Computed values

Crystal & Space group & Functional & Remark & Result & experiment \\
\hline
Ge2Si3Sn & I-4m2 & GFN1-xTB (tight binding) & - & single-crystal elastic constant C44 37.42 GPa; polycrystalline Poisson's ratio ν (Hill average) 0.312; Vickers hardness HV from an empirical formula 5.046 GPa; isotropic aggregate VP 5.524 km/s; shear sound speed (polycrystalline) 2.889 km/s; θD from the mean sound velocity 333.3 K & - \\
YTaN2 & P63/mmc & PET-OMat-S (machine-learned potential) & - & single-crystal elastic constant C44 165.6 GPa; polycrystalline Poisson's ratio ν (Hill average) 0.224; isotropic aggregate VP 6.644 km/s; shear sound speed (polycrystalline) 3.962 km/s; θD from the mean sound velocity 567.7 K & - \\
AlGaMn & P4_2/mmc & HSE06 & doubtful & single-crystal elastic constant C44 53.52 GPa; polycrystalline Poisson's ratio ν (Hill average) 0.219; isotropic aggregate VP 4.971 km/s; shear sound speed (polycrystalline) 2.981 km/s; θD from the mean sound velocity 375.6 K & - \\
CdN2Si & I-42d & PET-OMAD-S (machine-learned potential) & - & single-crystal elastic constant C44 116.7 GPa; polycrystalline Poisson's ratio ν (Hill average) 0.301; isotropic aggregate VP 6.990 km/s; shear sound speed (polycrystalline) 3.730 km/s; θD from the mean sound velocity 545.6 K & - \\
Pt3S6Se2Sn & P3m1 & MACE-MPA-0+D3(BJ) (machine-learned potential) & - & single-crystal elastic constant C44 13.24 GPa; polycrystalline Poisson's ratio ν (Hill average) 0.304 & - \\
N2OZr2 & I4/mmm & SevenNet-0+D3(BJ) (machine-learned potential) & - & single-crystal elastic constant C44 10.27 GPa; polycrystalline Poisson's ratio ν (Hill average) 0.413; isotropic aggregate VP 6.280 km/s; shear sound speed (polycrystalline) 2.421 km/s; θD from the mean sound velocity 311.9 K & - \\
Nb3VSi2C2 & P3m1 & SevenNet-0 (machine-learned potential) & - & single-crystal elastic constant C44 87.06 GPa; polycrystalline Poisson's ratio ν (Hill average) 0.363; isotropic aggregate VP 6.498 km/s; shear sound speed (polycrystalline) 3.011 km/s; θD from the mean sound velocity 422.9 K & - \\
PdTi8 & I4/mmm & EAM (force field) & doubtful: it relaxed to a cell whose proportions differ from the given one's by over 8% & single-crystal elastic constant C44 78.27 GPa; polycrystalline Poisson's ratio ν (Hill average) 0.386 & - \\
ordered Ta0.5Nb0.5 & Fd-3m & r2SCAN & - & single-crystal elastic constant C44 40.63 GPa; polycrystalline Poisson's ratio ν (Hill average) 0.386; isotropic aggregate VP 4.451 km/s; shear sound speed (polycrystalline) 1.919 km/s; θD from the mean sound velocity 246.1 K & Ta0.5Nb0.5 (alloy, Im-3m): Debye temperature = 261 K \\
KAlS2 & I-4m2 & PET-MAD-S 1.6 (machine-learned potential) & - & single-crystal elastic constant C44 21.54 GPa; polycrystalline Poisson's ratio ν (Hill average) 0.258; isotropic aggregate VP 5.664 km/s; shear sound speed (polycrystalline) 3.236 km/s; θD from the mean sound velocity 378.5 K & - \\
MgPd5Se & P4/mmm & PET-OMat-S (machine-learned potential) & - & single-crystal elastic constant C44 53.65 GPa; polycrystalline Poisson's ratio ν (Hill average) 0.339; isotropic aggregate VP 4.454 km/s; shear sound speed (polycrystalline) 2.200 km/s; θD from the mean sound velocity 289.4 K & - \\
ScSnSr & P4/nmm & PET-OMAD-S (machine-learned potential) & - & single-crystal elastic constant C44 20.68 GPa; polycrystalline Poisson's ratio ν (Hill average) 0.271; isotropic aggregate VP 3.891 km/s; shear sound speed (polycrystalline) 2.182 km/s; θD from the mean sound velocity 232.7 K & - \\